Calculated properties

SrLa16Au24Al7 intermetallic in Cm; DFT (PBEsol); ρ 10.64 g/cm^3; decomposition energy (negative if stable) 39 meV/atom; DOS at EF 0.66 per eV per atom